Formula, System, Functional, Remark, Result
reaction AlCl3* → AlCl2* + Cl* on Al-terminated RuAl(100) precovered with 1.9 chd per nm², "1.61 nm² cell, chd: 1,3-cyclohexadiene", rev-vdW-DF2, the saddle has no imaginary mode on a rigid slab, "d_TS(Al-Cl), breaking bond 3.64 Å; Bader charge on the adsorbate in the transition state (net) -0.56 e; zero-point energy contribution to the forward activation barrier -0.02 eV"
surface reaction AlCl3* → AlCl2* + Cl* on the (110) face of NiAl with mixed Al–Ni termination and 2.4 preadsorbed OCH(CH3)CH2N(CH3)2 per nm², "1.64 nm² cell, dmap: 1-dimethylamino-2-propoxide", rev-vdW-DF2, "the layer has a lower arrangement that the search missed; the saddle has no imaginary mode on a rigid slab; the layer rearranges into a higher form than its reference, and a lower one may exist", "d_TS(Al-Cl), breaking bond 2.98 Å; Bader charge on the adsorbate in the transition state (net) -0.18 e; zero-point energy contribution to the forward activation barrier -0.01 eV"
the reaction Al(CH3)ClI* → Al(CH3)I* + Cl* on Al/Cu-terminated η2-CuAl(001) (axes b < c < a), -, rev-vdW-DF2, -, "d_TS(Al-Cl), breaking bond 2.94 Å; magnitude of the imaginary vibrational wavenumber at the saddle point, slab kept rigid 64 cm⁻¹; Bader charge on the adsorbate in the transition state (net) -0.54 e; zero-point energy contribution to the forward activation barrier -0.02 eV"